- HfVO4 (space group P2_1, no. 4), AFM, alternating (010) planes: DFT-LDA magnetic moment per atom 0.05 Bohr magnetons per atom
- TiVO3 (space group R3c, no. 161), fixed TiAlO3 cell: r2SCAN meta-GGA magnetic moment per atom 0.30 Bohr magnetons per atom
- V2O5 (space group I4/mmm), on the lattice of Ta2O5: DFT (PBEsol) magnetic moment per atom 0.00 Bohr magnetons per atom
- SmMn2AlAs (space group I4mm, no. 107): r2SCAN meta-GGA magnetic moment per atom 2.21 Bohr magnetons per atom
- Ca4Mn2Fe7O17 (space group P1, no. 1): PBE+U magnetic moment per atom 0.53 Bohr magnetons per atom
- Ba2RuNbO6 (space group P4/mmm), +3% uniaxial strain along [110], other dimensions held: DFT (PBEsol) magnetic moment per atom 0.11 Bohr magnetons per atom
- zeta phase FeZn13, +2% (001) biaxial strain, out-of-plane dimension fixed: DFT (PBE) magnetic moment per atom 0.05 Bohr magnetons per atom
- Pd2NiF6 (space group Cmce, no. 64): PBE+U magnetic moment per atom 0.22 Bohr magnetons per atom
- CuFeSeTe (space group Pmm2): DFT-LDA magnetic moment per atom 0.71 Bohr magnetons per atom
- Fe3Co2Mn (space group P4/mmm), -3% biaxial strain in the (001) plane: DFT (PBEsol) magnetic moment per atom 1.98 Bohr magnetons per atom
- Li2FeTe2 (space group P-4m2), spins alternating (001) planes: DFT (PBE) magnetic moment per atom 0.00 Bohr magnetons per atom
- Na2Ti7Cr2O19 (space group C2/m, no. 12): PBE+U magnetic moment per atom 0.13 Bohr magnetons per atom
- SrRuO3 (space group Imma), -0.75% biaxial strain in the (001) plane: DFT (PBE) magnetic moment per atom 0.39 Bohr magnetons per atom; vs experiment: unstrained SrRuO3 (GdFeO3-type orthorhombic perovskite, Pnma): saturation moment per atom = 0.32 μB (approximate)
- NdMn2Si2 (space group I4/mmm, no. 139): DFT (PBEsol) magnetic moment per atom 1.31 Bohr magnetons per atom; vs experiment: saturation moment per atom = 1.03 μB (ThCr2Si2 type, powder, 4.2 K, at 20 kOe, Faraday method)
- EuCdTi2O6 (space group Fm-3m, no. 225), at a pressure of 12 GPa: DFT (PBEsol) magnetic moment per atom 0.68 Bohr magnetons per atom
- MgCr2S4 (space group Fd-3m, no. 227): LAK magnetic moment per atom 0.86 Bohr magnetons per atom
- bcc Fe: AM05 magnetic moment per atom 2.12 Bohr magnetons per atom; vs experiment: saturation moment per atom = 2.22 μB (bulk)
- CuZnO2 (space group P-4m2, no. 115): DFT-LDA magnetic moment per atom 0.18 Bohr magnetons per atom
- FeCl3 (space group Pm-3m, no. 221), at a pressure of 6 GPa: DFT (PBE) magnetic moment per atom 0.00 Bohr magnetons per atom
- La2MnAlO6 (space group P4/mmm, no. 123): r2SCAN meta-GGA (remark: doubtful) magnetic moment per atom 0.40 Bohr magnetons per atom
- ScVAs3I3 (space group Pm, no. 6), biaxial ε∥ = +1.2%, (001) plane: PBE+D3(BJ) magnetic moment per atom 0.27 Bohr magnetons per atom
- TaNbMo2Co8 (space group P3m1, no. 156): RPBE (remark: doubtful) magnetic moment per atom 0.24 Bohr magnetons per atom
- spinel CdCr2O4: PBE+U magnetic moment per atom 0.86 Bohr magnetons per atom
- MnTiO3 (space group R3c, no. 161), -2.25% (0001) biaxial strain, out-of-plane dimension fixed: r2SCAN meta-GGA magnetic moment per atom 0.00 Bohr magnetons per atom